First-principles data

Within PBEsol+D3(BJ), orthorhombic CsCu2Br3 in No. 63 is found to have a hole effective mass (harmonic mean over directions) of 1.569 m₀.

Bi2Sb2S3Se3 in R3m (+0.5% uniaxial strain along [1-100]) was studied in PBE+D3(BJ), where its hole effective mass (harmonic mean over directions) equals 0.371 m₀, its strain-induced change in total energy equals 0.127 meV per atom and its uniaxial normal stress (compression negative) equals 0.328 GPa.